DFT results

Task: estimate the DFT-r2SCAN result for an O atom (bonded to 1 Ga and 3 Zn; 3.16 Å from the defect) at an O vacancy (charge +2; the missing O was bonded to 1 Ga and 3 Zn; nearest metals Zn at 1.9 Å, Zn at 2.4 Å, Ga at 2.8 Å, Zn at 3.0 Å and Zn at 3.1 Å) in amorphous In-Ga-Zn-O (In:Ga:Zn = 1:3:6) (remark: such values missed their lab check; a learned potential made the glass).
Answer: nuclear quadrupole coupling constant C_Q of ¹⁷O 1.59 MHz and ηQ 0.85

Q: What does r2SCAN with semicore states give for an O atom (bonded to 3 In and 1 Ga at 1.95 to 2.27 Å) in amorphous In-Ga-Zn-O (In:Ga:Zn = 3:1:2) (defect-free, quenched sample 7) (remark: such values missed their lab check; a learned potential made the glass)?
A: The nuclear quadrupole coupling constant C_Q of ¹⁷O is 3.28 MHz.

Task: estimate the DFT-r2SCAN result for an O atom (bonded to 2 In and 1 Zn at 1.89 to 2.08 Å) in amorphous In-Zn oxide (In:Zn = 5:1) (defect-free, quenched sample 2) (remark: such values missed their lab check; a learned potential made the glass).
Answer: nuclear quadrupole coupling constant C_Q of ¹⁷O -5.01 MHz and ηQ 0.64

Task: estimate the HSE06 on r2SCAN geometries result for an O atom (bonded to 2 Ga and 1 Zn; 2.87 Å from the defect) at an O vacancy holding one H (charge -1; as H on metal; the missing O was bonded to 2 In and 1 Ga; nearest metals Ga at 1.6 Å, In at 2.3 Å, Ga at 3.3 Å, In at 3.6 Å and In at 3.7 Å) in a-InGaZnO4 at a low density of 4.75 g/cm³ (remark: such values missed their lab check; a learned potential made the glass; metals trap two of the electrons, and in HSE06 such forms are almost never as stable as charge +1).
Answer: nuclear quadrupole coupling constant C_Q of ¹⁷O 5.49 MHz

Q: What does LAK on r2SCAN geometries give for an O atom (bonded to 3 In and 1 Ga; 2.76 Å from the defect) at interstitial H (charge +1; as a hydroxyl; nearest metals In at 2.6 Å, In at 2.8 Å, In at 2.8 Å, In at 3.0 Å and Ga at 3.1 Å) in amorphous In-Ga-Zn oxide (In:Ga:Zn = 2:1:1) (remark: such values missed their lab check; a learned potential made the glass; the sign means little, as η is near 1)?
A: The nuclear quadrupole coupling constant C_Q of ¹⁷O is -2.33 MHz.

Q: What does HSE06 on r2SCAN geometries give for an O atom (bonded to 3 In; 3.74 Å from the defect) at an O vacancy (charge +2; the missing O was bonded to 2 In and 2 Zn; nearest metals Zn at 1.8 Å, In at 2.3 Å, Zn at 2.9 Å, In at 2.9 Å and Zn at 3.2 Å) in amorphous In-Ga-Zn-O (In:Ga:Zn = 2:1:2) (remark: such values missed their lab check; a learned potential made the glass)?
A: The nuclear quadrupole coupling constant C_Q of ¹⁷O is 5.80 MHz.

Q: What does LAK on r2SCAN geometries give for an O atom (bonded to 3 In and 1 Ga at 1.83 to 2.33 Å) in amorphous In-Ga-Zn-O (In:Ga:Zn = 3:1:1) (defect-free, quenched sample 4) (remark: such values missed their lab check; a learned potential made the glass)?
A: The nuclear quadrupole coupling constant C_Q of ¹⁷O is -2.82 MHz.

Q: What does LAK on r2SCAN geometries give for an O atom (bonded to 2 In and 1 Ga; 2.63 Å from the defect) at an O vacancy (charge 0; the missing O was bonded to 1 In and 2 Ga; nearest metals Ga at 1.6 Å, In at 2.2 Å, Ga at 3.1 Å, Ga at 3.7 Å and In at 3.8 Å) in non-crystalline In-Ga oxide of metal composition In:Ga = 1:1 (remark: such values missed their lab check; a learned potential made the glass; the sign means little, as η is near 1)?
A: The nuclear quadrupole coupling constant C_Q of ¹⁷O is 4.26 MHz.

Task: estimate the HSE06 on r2SCAN geometries result for an O atom (bonded to 4 Zn; 3.90 Å from the defect) at an O vacancy (charge 0; the missing O was bonded to 4 Zn; nearest metals Zn at 1.5 Å, Zn at 1.6 Å, Zn at 2.3 Å, Zn at 2.4 Å and Zn at 3.6 Å) in non-crystalline Ga-Zn oxide of metal composition Ga:Zn = 1:5 (remark: such values missed their lab check; a learned potential made the glass).
Answer: nuclear quadrupole coupling constant C_Q of ¹⁷O -1.99 MHz

Q: What does DFT-r2SCAN give for an O atom (bonded to 2 Ga and 2 Zn; to 2 Ga and 1 Zn without the defect; 2.49 Å from the defect) at an O vacancy (charge 0; the missing O was bonded to 2 Ga and 2 Zn; nearest metals Ga at 1.4 Å, Ga at 1.6 Å, Zn at 2.1 Å, Zn at 2.6 Å and Ga at 3.4 Å) in non-crystalline Ga-Zn oxide of metal composition Ga:Zn = 2:1 (remark: such values missed their lab check; a learned potential made the glass; the sign means little, as η is near 1)?
A: The nuclear quadrupole coupling constant C_Q of ¹⁷O is 4.12 MHz and the ηQ is 0.91.

Task: estimate the LAK on r2SCAN geometries result for an O atom (bonded to 2 In and 2 Zn; 2.83 Å from the defect) at an O vacancy holding two H (charge 0; as two H on metals; the missing O was bonded to 2 In and 2 Zn; nearest metals In at 2.1 Å, Zn at 2.2 Å, Zn at 2.3 Å, In at 2.3 Å and Zn at 3.3 Å) in amorphous In-Zn oxide (In:Zn = 2:1) (remark: such values missed their lab check; a learned potential made the glass).
Answer: nuclear quadrupole coupling constant C_Q of ¹⁷O -1.42 MHz

Task: estimate the LAK on r2SCAN geometries result for an O atom (bonded to 4 In; 3.93 Å from the defect) at an O vacancy holding two H (charge +2; as one H on metal and a hydroxyl; the missing O was bonded to 4 In; nearest metals In at 2.1 Å, In at 2.5 Å, In at 2.8 Å, In at 2.9 Å and In at 3.5 Å) in amorphous In2O3 (remark: such values missed their lab check; a learned potential made the glass).
Answer: nuclear quadrupole coupling constant C_Q of ¹⁷O -2.55 MHz

Task: estimate the HSE06 on r2SCAN geometries result for an O atom (neighbours Zn at 1.88 Å (which has 3 O), In at 2.10 Å (5 O), In at 2.17 Å (6 O); 2.61 Å from the defect) at interstitial H (charge -1; as H on metal; nearest metals In at 1.8 Å, In at 2.0 Å, Ga at 3.2 Å, In at 3.3 Å and Zn at 3.5 Å) in amorphous In-Ga-Zn-O (In:Ga:Zn = 10:1:1) (remark: such values missed their lab check; a learned potential made the glass; usually not the lowest form at this charge).
Answer: nuclear quadrupole coupling constant C_Q of ¹⁷O 5.64 MHz and ηQ 0.29

Q: What does HSE06 on r2SCAN geometries give for an O atom (bonded to 2 In and 2 Zn at 1.99 to 2.42 Å) in amorphous In-Zn oxide (In:Zn = 1:1) (defect-free, quenched sample 2) (remark: such values missed their lab check; a learned potential made the glass)?
A: The nuclear quadrupole coupling constant C_Q of ¹⁷O is 2.88 MHz.

Q: What does HSE06 on r2SCAN geometries give for an O atom (bonded to 1 Ga and 2 Zn; to 1 Ga and 3 Zn without the defect; 2.94 Å from the defect) at an O vacancy (charge 0; the missing O was bonded to 2 Ga and 2 Zn; nearest metals Zn at 1.6 Å, Ga at 1.6 Å, Zn at 2.2 Å, Ga at 2.3 Å and Ga at 3.2 Å) in amorphous Ga-Zn oxide (Ga:Zn = 5:1) (remark: such values missed their lab check; a learned potential made the glass)?
A: The nuclear quadrupole coupling constant C_Q of ¹⁷O is 4.43 MHz.

Q: What does DFT-r2SCAN give for an O atom (bonded to 1 In, 1 Ga and 1 Zn at 1.83 to 2.10 Å) in amorphous In-Ga-Zn-O (In:Ga:Zn = 1:1:2) (defect-free, quenched sample 2) (remark: such values missed their lab check; a learned potential made the glass; the sign means little, as η is near 1)?
A: The nuclear quadrupole coupling constant C_Q of ¹⁷O is -3.79 MHz and the ηQ is 1.